First-principles data

According to rev-vdW-DF2, Co(CH2CHCH2)(CO)3 on the Co/Si-terminated (100) surface of CoSi at an initial CH3 coverage of 5.1 nm⁻² (1.56 nm² of surface per periodic cell) has a smallest bond length between Co of the adsorbate and Si of the surface of 2.39 Å, a shortest Co_ads–Co_surf distance of 2.73 Å, a smallest bond length between C of the adsorbate and Co of the surface of 1.78 Å, a smallest bond length between C of the adsorbate and Si of the surface of 2.12 Å, a smallest bond length between O of the adsorbate and Co of the surface of 2.02 Å and a largest Co-C bond length inside the adsorbate of 2.24 Å.